Calculated properties

- triclinic Co₃OF₅ (space group P1̄): r2SCAN+U electric field gradient Vzz at O -3.54 ×10²¹ V/m², O-site field-gradient asymmetry parameter 0.31, size of the O NMR quadrupolar coupling CQ 2.19 MHz, highest ν_NQR(O) 0.645 MHz
- ZrFeNi (space group Imma): r²SCAN electric field gradient Vzz at Ni 2.56 ×10²¹ V/m², Ni-site field-gradient asymmetry parameter 0.18, size of the Ni NMR quadrupolar coupling CQ 10.0 MHz, highest ν_NQR(Ni) 5.04 MHz
- monoclinic Na₂ReF₇ (space group C2/c): r²SCAN electric field gradient Vzz at Na 0.66 ×10²¹ V/m², Na-site field-gradient asymmetry parameter 0.19, size of the Na NMR quadrupolar coupling CQ 1.65 MHz, highest ν_NQR(Na) 0.832 MHz, electric field gradient Vzz at Re -18.2 ×10²¹ V/m², Re-site field-gradient asymmetry parameter 0.53
- YbRuGe (space group P4/nmm): r²SCAN nearest-neighbour Ru–Ge distance 2.50 Å, nearest-neighbour Yb–Ru distance 2.94 Å
- AcMgPtZn2 (space group Imm2): r²SCAN resistivity–mean free path product along the worst axis 15.4 ×10⁻¹⁶ Ω m²
- trigonal ordered Cs₀.₅Rb₁.₅ZnH₄ (space group P3̄m1): r²SCAN electric field gradient Vzz at Cs -13.6 ×10²¹ V/m², Cs-site field-gradient asymmetry parameter 0.00, size of the Cs NMR quadrupolar coupling CQ 1.13 MHz, highest ν_NQR(Cs) 0.241 MHz, electric field gradient Vzz at Zn 0.049 ×10²¹ V/m², Zn-site field-gradient asymmetry parameter 0.00
- tetragonal Ba₂YWO₆ (space group P4₂/m): r2SCAN+U linear pressure coefficient of Eg -12.3 meV/GPa, calculated band gap volume deformation potential 1.79 eV, slope of ln(magnetic moment) vs. ln(volume) 0.16, hydrostatic bulk modulus 146 GPa
- orthorhombic BaCuSn₂ (space group Cmcm): r²SCAN density of electronic states at εF 0.31 per eV per atom